Relaxed structures from a DFT study of Sb on Ge's site next to a vacancy of Ge in Ge (Fd-3m); at the measured lattice

They can include metastable forms, forms that only their symmetry keeps from distorting, and reference structures, such as a clean host or a free molecule. Many lattices were held, and may come from another functional. Learned potentials proposed many of the starting structures, and made any amorphous part.

A supercell with the defect (214 Ge and 1 Sb atoms, charge -3), relaxed in r2SCAN:
215
Lattice="-16.9712 0.0001 0 -0.0001 16.9732 0 0 0 -16.9735" pbc="T T T"
Ge -16.278 0.693 -16.275
Ge -10.609 0.702 -16.268
Ge -4.946 0.69 -16.268
Ge -13.441 3.535 -16.268
Ge -7.769 3.54 -16.27
Ge -2.118 3.535 -16.273
Ge -16.266 6.384 -16.267
Ge -10.603 6.375 -16.27
Ge -4.932 6.378 -16.273
Ge -13.453 9.197 -16.268
Ge -7.766 9.212 -16.273
Ge -2.037 9.294 -16.348
Ge -16.334 11.963 -16.331
Ge -10.608 12.026 -16.273
Ge -4.85 12.107 -16.348
Ge -13.451 14.838 -16.276
Ge -7.76 14.85 -16.266
Ge -2.182 14.782 -16.331
Ge -12.024 2.119 -14.853
Ge -6.351 2.12 -14.861
Ge -0.704 2.118 -14.856
Ge -14.858 4.957 -14.859
Ge -9.184 4.959 -14.857
Ge -3.525 4.959 -14.856
Ge -12.023 7.793 -14.861
Ge -6.352 7.792 -14.859
Ge -0.728 7.815 -14.886
Ge -14.874 10.631 -14.878
Ge -9.184 10.619 -14.856
Ge -3.524 10.619 -14.907
Ge -12.026 13.44 -14.856
Ge -6.329 13.416 -14.886
Ge -0.704 13.44 -14.897
Ge -3.513 16.242 -14.877
Ge -14.856 16.26 -14.858
Ge -9.187 16.258 -14.86
Ge -2.109 6.38 -13.451
Ge -16.266 9.197 -13.456
Ge -4.927 9.217 -13.462
Ge -7.763 12.035 -13.451
Ge -2.119 12.025 -13.467
Ge -16.278 14.838 -13.452
Ge -4.947 14.849 -13.456
Ge -13.444 0.699 -13.438
Ge -7.773 0.704 -13.444
Ge -2.127 0.695 -13.448
Ge -16.267 3.537 -13.438
Ge -10.605 3.538 -13.442
Ge -4.94 3.538 -13.444
Ge -13.439 6.37 -13.444
Ge -7.768 6.375 -13.445
Ge -10.605 9.204 -13.444
Ge -13.448 12.017 -13.448
Ge -10.607 14.848 -13.438
Ge -14.857 2.116 -12.02
Ge -9.19 2.119 -12.026
Ge -3.528 2.12 -12.03
Ge -12.024 4.954 -12.026
Ge -6.355 4.958 -12.03
Ge -0.71 4.958 -12.028
Ge -14.856 7.789 -12.032
Ge -9.186 7.789 -12.03
Ge -3.531 7.79 -12.038
Ge -12.023 10.616 -12.03
Ge -6.354 10.613 -12.037
Ge -0.709 10.616 -12.04
Ge -14.857 13.437 -12.03
Ge -9.185 13.434 -12.028
Ge -3.528 13.435 -12.04
Ge -12.027 16.259 -12.02
Ge -6.355 16.26 -12.032
Ge -0.708 16.259 -12.03
Ge -16.273 0.697 -10.601
Ge -10.61 0.702 -10.605
Ge -4.947 0.706 -10.614
Ge -13.441 3.533 -10.605
Ge -7.774 3.538 -10.612
Ge -2.115 3.53 -10.612
Ge -16.265 6.368 -10.61
Ge -10.605 6.37 -10.611
Ge -4.94 6.374 -10.616
Ge -13.437 9.198 -10.614
Ge -7.77 9.204 -10.616
Ge -2.117 9.201 -10.615
Ge -16.273 12.023 -10.607
Ge -10.613 12.03 -10.611
Ge -4.942 12.027 -10.615
Ge -13.446 14.843 -10.601
Ge -2.122 14.842 -10.607
Ge -7.775 14.851 -10.609
Ge -12.028 2.115 -9.188
Ge -6.362 2.119 -9.194
Ge -0.715 2.112 -9.184
Ge -14.856 4.949 -9.188
Ge -3.531 4.948 -9.204
Ge -9.192 4.952 -9.194
Ge -12.024 7.783 -9.194
Ge -6.355 7.788 -9.199
Ge -0.702 7.79 -9.193
Ge -14.846 10.613 -9.196
Ge -9.196 10.613 -9.203
Ge -3.523 10.62 -9.193
Ge -12.032 13.43 -9.184
Ge -6.353 13.442 -9.193
Ge -0.709 13.435 -9.178
Ge -14.862 16.254 -9.183
Ge -9.194 16.259 -9.188
Ge -3.532 16.27 -9.197
Ge -13.445 0.698 -7.772
Ge -7.778 0.701 -7.772
Ge -2.116 0.69 -7.762
Ge -16.271 3.527 -7.77
Ge -10.611 3.533 -7.774
Ge -4.944 3.533 -7.778
Ge -13.442 6.366 -7.772
Ge -7.774 6.37 -7.78
Ge -2.118 6.36 -7.784
Ge -16.264 9.209 -7.773
Ge -10.61 9.2 -7.777
Ge -4.943 9.201 -7.779
Ge -13.453 12.028 -7.762
Ge -7.784 12.026 -7.784
Ge -2.122 12.022 -7.753
Ge -16.27 14.846 -7.751
Ge -10.616 14.845 -7.77
Ge -4.935 14.851 -7.773
Ge -14.861 2.109 -6.354
Ge -9.197 2.116 -6.357
Ge -3.536 2.113 -6.36
Ge -12.028 4.947 -6.357
Ge -6.362 4.949 -6.363
Ge -0.705 4.952 -6.354
Ge -14.851 7.786 -6.358
Ge -9.194 7.782 -6.363
Ge -3.53 7.777 -6.369
Ge -12.03 10.609 -6.36
Ge -6.367 10.614 -6.368
Ge -9.192 13.44 -6.354
Ge -12.034 16.256 -6.354
Ge -6.357 16.264 -6.358
Ge -0.677 10.627 -6.338
Ge -14.887 13.407 -6.325
Ge -3.517 13.467 -6.338
Ge -0.737 16.229 -6.325
Ge -2.106 9.18 -4.962
Ge -4.963 12.038 -4.961
Ge -16.271 0.684 -4.943
Ge -10.619 0.701 -4.943
Ge -4.938 0.694 -4.935
Ge -13.442 3.525 -4.943
Ge -7.779 3.532 -4.944
Ge -2.121 3.527 -4.941
Ge -16.263 6.367 -4.933
Ge -10.611 6.364 -4.944
Ge -4.945 6.362 -4.947
Ge -13.449 9.206 -4.935
Ge -7.781 9.198 -4.947
Ge -10.616 12.024 -4.941
Ge -13.459 14.845 -4.943
Ge -7.777 14.852 -4.933
Ge -16.35 12.088 -4.844
Ge -2.057 14.765 -4.844
Ge -12.034 2.11 -3.526
Ge -6.36 2.115 -3.535
Ge -0.712 2.104 -3.528
Ge -14.848 4.945 -3.528
Ge -9.196 4.947 -3.529
Ge -3.524 4.955 -3.527
Ge -12.028 7.784 -3.535
Ge -6.357 7.786 -3.537
Ge -0.675 7.805 -3.518
Ge -14.891 10.604 -3.535
Ge -9.188 10.62 -3.527
Ge -12.038 13.432 -3.528
Ge -6.338 13.469 -3.518
Ge -14.891 16.225 -3.507
Ge -3.541 16.225 -3.535
Ge -9.199 16.268 -3.528
Sb -3.256 10.887 -3.283
Ge -0.986 13.159 -3.225
Ge -16.35 14.766 -2.164
Ge -13.457 0.686 -2.124
Ge -7.774 0.7 -2.11
Ge -2.122 0.673 -2.12
Ge -16.274 3.53 -2.116
Ge -10.615 3.528 -2.117
Ge -4.942 3.53 -2.118
Ge -13.443 6.37 -2.11
Ge -7.776 6.368 -2.124
Ge -2.121 6.39 -2.121
Ge -10.613 9.202 -2.118
Ge -4.952 9.191 -2.114
Ge -13.47 12.022 -2.12
Ge -7.753 12.023 -2.121
Ge -10.613 14.842 -2.116
Ge -16.326 9.268 -2.045
Ge -4.877 14.79 -2.045
Ge -0.925 10.883 -0.973
Ge -3.261 13.22 -0.973
Ge -14.856 2.113 -0.704
Ge -9.19 2.123 -0.706
Ge -3.526 2.107 -0.711
Ge -12.02 4.954 -0.706
Ge -6.35 4.96 -0.709
Ge -0.708 4.967 -0.71
Ge -14.868 7.801 -0.727
Ge -9.183 7.793 -0.709
Ge -3.509 7.818 -0.684
Ge -12.036 10.618 -0.711
Ge -6.326 10.634 -0.684
Ge -14.891 13.437 -0.701
Ge -9.177 13.437 -0.71
Ge -6.343 16.248 -0.727
Ge -0.708 16.225 -0.701
Ge -12.031 16.26 -0.704
